Simulation summary

According to r2SCAN+rVV10, a Si atom (in F3Si; bonded to 3 F, and to O of the surface) of reacted SiF4 (split into F3Si (on O and Zr) and F (on Zr)) on bare (-111) surface of monoclinic ZrO₂ (areal coverage of 0.75 per square nanometer) (remark: other products may be lower) has a shortest bond length Si-F of 1.56 Å, a longest bond length Si-F of 1.61 Å, a bond length Si-O (to the surface) of 1.59 Å and a height above the adsorbate-free surface's top heavy atom of 1.4 Å.
According to r2SCAN+rVV10, a Si atom (in F3Si; bonded to 3 F, and to Si of the surface) of reacted SiF4 (split into F3Si (on Si) and F (on Si)) on bare Si(100), with buckled dimers (p(2×2)) (coverage 0.85 per nm²) (remark: other products may be lower) has a shortest bond length Si-F of 1.58 Å, a longest bond length Si-F of 1.59 Å, a bond length Si-Si (to the surface) of 2.31 Å and a height above the adsorbate-free surface's top heavy atom of 1.7 Å.
At the r2SCAN+rVV10 level, a Si atom (bonded to 4 F) of intact adsorbed SiF4 on bare AlN(10-10) (coverage 1.08 per nm²) (remark: at best metastable, as a reacted form is lower) shows a shortest bond length Si-F of 1.54 Å, a longest bond length Si-F of 1.59 Å and a height above the adsorbate-free surface's top heavy atom of 2.6 Å.